Computed values

The band of the bend of OH bonded to two Hf (the 2nd highest in wavenumber of 6 such; one mode per cell) at the reacting site before the step O-H* + O-HfCl3* → (O)2HfCl2* + HCl (earlier: HfCl4 binds at O-H and loses Cl as HCl) on a-HfO₂ (6.7 OH/nm²) (simulation cell of 1.2 nm²) was studied in DFT (PBEsol) (remark: not checked against measurements; one small patch, and a learned potential made the glass), where its surface-normal component of the infrared intensity per cell equals 0.3 km/mol.
A Cl atom (in Cl4Ta; bonded to Ta) of the adsorbed product of the step TaCl5 → TaCl4* + Cl* on adsorbate-free Cu (111) facet (adsorbed at an areal density of 1.14/nm²) was studied in PBEsol ΔSCF on r²SCAN+rVV10 geometries (remark: its lab check passed, but had no case like this; the product may have lower forms), where its E_B(Cl 2p3/2) (E_F = 0, calibrated to one experimental line) equals 198.69 eV.
the aqueous cleavage of the Si-O bond of SiF3-OH by H3PO4 with H3O⁺ (3 further explicit waters, etchant at 1 mol/L, its parts already together, associative path) was studied in ωB97M-V/SMD//B3LYP-D4 (remark: this method missed its lab check), where its gas-phase ΔE_el part of the activation Gibbs energy at 25 °C equals 42.0 kJ mol⁻¹, its solvation part of ΔG_act (continuum model, T = 25 °C) equals -60.7 kJ mol⁻¹, its ZPE contribution to ΔG‡ at 25 °C equals 18.6 kJ mol⁻¹, its finite-temperature enthalpy correction to the Gibbs free energy barrier (without ZPVE) at 25 °C equals -3.7 kJ mol⁻¹ and its entropic contribution (−TΔS‡) to the Gibbs free energy of activation at 25 °C equals 62.1 kJ mol⁻¹.
Within RPBE//rev-vdW-DF2, H loss from SiHCl₃* to give SiCl₃* and H* on the Si-terminated (111) facet of CoSi₂ already carrying 16.1 Si adatoms per nm² (A = 1.12 nm²) (remark: the reactant is unbound in this method, so this means little) is found to have an intrinsic activation energy of the surface step, from the adsorbed reactant of 0.84 eV.
Within r2SCAN meta-GGA, the 11 O atoms (those within 4 Å of the defect) at an O vacancy (charge +2; the missing O was bonded to 2 In, 1 Ga and 1 Zn; nearest metals In at 2.3 Å, Zn at 2.5 Å, Ga at 2.8 Å, In at 2.8 Å and Ga at 3.0 Å) in amorphous indium gallium zinc oxide with an atomic ratio of In:Ga:Zn = 1:1:2 (remark: not checked against measurements; a learned potential made the glass; without the cell's charged background, about 0.2 eV higher per unit of positive charge) is found to have an average initial-state O 1s BE shift vs. the same atoms in the defect-free cell of 0.21 eV.
perovskite SrZrO₃ with 1 substitutional In_Zr and 1 interstitial H in 8 formula units (most stable configuration found, fully relaxed, P1 symmetry, pseudocubic a ≤ b ≤ c) was studied in DFT (PBEsol) (remark: not checked against measurements; the cell is polar, so this may be a frozen ferroelectric's response; includes local shifts around the defects), where its ionic polarisation using formal charges equals 2.1 μC cm⁻².
An Ir-on-Ti substitution in tetragonal SrTiO₃ (charge +2, spin 3/2, about C1 symmetry, nucleus: O with 2 Ti at 1.87 to 2.05 Å and 2 Sr at 2.67 to 2.69 Å, 4.28 Å from the atom with the most spin, mean of 2 alike) was studied in HSE06 hybrid DFT (remark: some of the distortion may be the host's own), where its ¹⁷O Fermi contact term equals -0.45 MHz, its electron–nuclear dipolar coupling constant T for ¹⁷O (A∥ = A_iso + 2T) equals -0.63 MHz, its nuclear quadrupole coupling constant of ¹⁷O equals -1.02 MHz, its quadrupolar asymmetry parameter η_Q equals 0.10, its net unpaired spin inside the atomic Voronoi polyhedron equals 0.009 electrons and its p-orbital spin population in the atom's PAW sphere equals 0.008 electrons.
Within rev-vdW-DF2, the reaction SiH3CH3* → SiH2CH3* + H* on Si-terminated MnP-type RhSi(011) (axes b < a < c) precovered with 12.6 Si per nm² (1.58 nm² cell) (remark: the search may have missed a lower arrangement of the layer) is found to have a d(Si–H) at the transition state for the bond being cleaved of 1.77 angstrom, a magnitude of the TS imaginary frequency with the slab atoms held fixed of 407 1/cm, a net atomic Bader charges summed over the adsorbate in the transition state of -0.23 e and a zero-point vibrational energy correction to the forward reaction barrier of -0.09 eV.
the gas-phase ligand exchange ZrH2F2 + AlH3 → ZrH3F + AlH2F was studied in PBE0-D3(BJ)//ωB97X-D3(BJ) (remark: not checked against measurements), where its enthalpy change from reactants to products at 298 K equals 56.3 kJ mol⁻¹.
Within HSE06-D3(BJ) on r²SCAN+rVV10 geometries, a single Br atom on suspended graphene containing a double vacancy (remark: r2SCAN+rVV10 missed the one such barrier measured; bonds of the sheet break open; partly strain, at r2SCAN+rVV10's lattice constant) is found to have a saddle-point energy for passage through the sheet relative to the isolated atom of 0.80 eV, an E_TS for penetration relative to ½ Br₂ of 1.95 eV and a relative energy of the penetration transition state, pristine-sheet adatom reference of 1.38 eV.
cleavage of CH₃O* into CH₃* + O* on a D0₂₃ ZrAl₃(110) slab terminated by Al was studied in harmonic transition-state theory on RPBE//rev-vdW-DF2, where its log10 of the forward rate coefficient in s⁻¹ at 200 °C equals -0.7, its log10 of the forward rate coefficient in s⁻¹ at 300 °C equals 1.9, its log10 of the forward rate coefficient in s⁻¹ at 400 °C equals 3.7 and its log10 of the backward rate constant in site⁻¹ s⁻¹ at 300 °C and unit coverages equals -7.0.
K on In's site in InAlP2 (P-4m2) was studied in HSE06 hybrid DFT, where its spectral width of the emission at room temperature (h⁺ capture, initial q = -2) equals 0.32 eV.
Within rev-vdW-DF2, the band of the Si-O stretch of O bonded to La and Si (one mode per cell) at the reacting site after the step La-O-H* + HfCl4 → La-O-HfCl3* + HCl (earlier: LaCp3 binds at O-H and loses Cp as CpH, then H2O replaces the grafted group's Cp with OH, releasing CpH (twice)) on α-cristobalite SiO₂(101) surface with 4.9 single silanol groups per nm² (simulation cell of 1.6 nm²) (remark: such values missed their lab check in r2SCAN+rVV10; the product may have lower forms) is found to have a harmonic normal-mode frequency of 979 1/cm.
A Ga atom (bonded to 5 O at 1.89 to 2.00 Å) in amorphous Ga2O3 (defect-free, quenched sample 8) was studied in r2SCAN meta-GGA (remark: such values missed their lab check; a learned potential made the glass), where its C_Q (e²qQ/h) of ⁷¹Ga equals -16.3 MHz and its η_Q equals 0.44.
Within r2SCAN meta-GGA, single-layer SnS-type Pb₂STe with upper Pb/S and lower Pb/Te atoms (paraelectric reference structure, lattice constants of the ferroelectric phase) (remark: not checked against measurements) is found to have an energy referenced to the polar state of 102.97 meV per 4-atom cell.
The recoil ejection of ZrF from the surface of fluorinated monoclinic ZrO2(001), with 7.5 bridging F per nm² (kick along the outward normal to the group ZrF as a whole with ligands that it shared with its neighbours, which has 4 Zr-O, 1 Zr-F and 1 F-Zr bonds to the surface and whose Zr lies 1.14 Å below the highest atom, 1.07 nm² cell at 0 K, one trajectory after a recoil of 12.28 eV, the departing fragment being the kicked atoms with any ligands that hung on them, less any that have broken away) was studied in r²SCAN molecular dynamics (remark: may be off, as the trajectory didn't conserve energy well), where its force opposing the fragment's departure at 149.72 fs equals 1.86 eV/Å and its force opposing the fragment's departure at 212.71 fs equals -0.11 eV/Å.
An O atom (bonded to 3 In at 2.11 to 2.18 Å) in amorphous ternary oxide containing indium and gallium in a mole ratio of 2 to 1 (pristine, quenched model 7) was studied in HSE06 on r²SCAN geometries (remark: such values missed their lab check; a learned potential made the glass), where its oxygen-17 quadrupolar coupling C_Q equals 6.30 MHz.
the reaction Rh(EtCp)(chd)* → Rh(cyclo[CH2CHCHCHCHCH])(EtCp)* + H* on Rh(211) precovered with 1.1 (EtCp) per nm² (1.78 nm² cell, chd: 1,3-cyclohexadiene) was studied in harmonic transition-state theory on r²SCAN+rVV10//rev-vdW-DF2 (remark: the same calculation in rev-vdW-DF2 missed its lab check on clean surfaces' barriers; an adsorbate's ring lies on the surface, and has nearly left its metal; the slab's lower magnetic state isn't used; may be too fast, as any rise to the separated fragments isn't counted), where its log10 of the forward rate coefficient in s⁻¹ at 200 °C equals 8.6, its log10 of the forward rate coefficient in s⁻¹ at 300 °C equals 9.4 and its log10 of the forward rate coefficient in s⁻¹ at 400 °C equals 10.1.
Within binary-encounter-Bethe (BEB) theory on G0W0 levels//ωB97X-D3(BJ), gaseous ScBr (name: scandium monobromide) (remark: not checked against measurements; a ground state's spin is unsure) is found to have a total ionization cross section at an incident electron energy of 50 eV of 9.88 Å², a total ionization cross section at an incident electron energy of 70 eV of 9.69 Å², a total ionization cross section at an incident electron energy of 100 eV of 8.92 Å², a total ionization cross section at an incident electron energy of 200 eV of 6.63 Å², a total ionization cross section at an incident electron energy of 500 eV of 3.73 Å² and a total ionization cross section at an incident electron energy of 1000 eV of 2.23 Å².
Within r²SCAN ΔSCF, an N atom (bonded to 6 Ti at 2.06 to 2.16 Å; 3.0 Å from the defect's centre; 1.1 Å into the electrode from the electrode's outer plane that the polarization points towards) at Cl on O's site (1.5 Å into the orthorhombic Hf0.5Zr0.5O2 from the electrode's outer plane that the polarization points towards) in a stack of o-Hf₀.₅Zr₀.₅O₂ layer with TiN(111) contacts on both sides and a surplus of 5.6 O atoms per nm² (remark: atoms' shifts narrowly missed their lab check; one small model of the interface; the oxide has a head-to-head domain wall) is found to have a N 1s core-electron binding energy (CEBE) from the Fermi level, with one-line calibration to experiment of 397.56 eV and a N 1s core-level shift (CLS) referenced to the mean binding energy within the electrode in the absence of the defect of 0.59 eV.
a V_O–N complex near the m-HfO₂(001)/a-SiO₂ interface (interface 2, 0.8 Å deep in the monoclinic HfO₂) was studied in TASK (remark: one site in one model; the same calculation in HSE06 missed its lab check), where its ε(+1/-1) − E_VBM (monoclinic HfO₂) equals 1.84 eV.
near-interfacial O_i defect in an a-HfO₂/a-Al₂O₃ stack (1.7 Å from interface 1 in a-Al₂O₃, coordinated by 2 Al and 1 Hf in the +2 charge state and by 3 Al in the -2 charge state) was studied in TASK (remark: one site in one model; shallow levels aren't counted; includes a wider rearrangement of the stack; the defect moves or rebonds away from this site; its depth differs with its charge), where its stable defect charge at E_F − E_V = 0, with E_V that of a-HfO₂ equals 2 e and its stable charge state at the CBM of amorphous HfO₂ equals -2 e.
the reaction Al(CH3CH(CH2)CH3)F2* → AlF2* + CH3CH(CH2)CH3* on Al-terminated NiAl(100) was studied in r²SCAN+rVV10//rev-vdW-DF2 (remark: the same calculation in rev-vdW-DF2 missed its lab check), where its intrinsic activation energy of the surface step, from the adsorbed reactant equals 0.75 eV and its transition-state level on the energy profile, with the gas-phase reactant as zero equals -2.25 eV.
Within HSE06 hybrid DFT, N substituting for O near the a-SiO₂/a-InGaZnO₄ interface (1.3 Å into the amorphous InGaZnO4 from interface 1, at a site bonded to 1 Ga + 2 In, Fermi level at the VBM of amorphous InGaZnO4, against N2 molecules and O2 molecules) (remark: one site in one model; not converged with the cell's size; not checked against measurements) is found to have an E_f (q = +1) of 3.30 eV.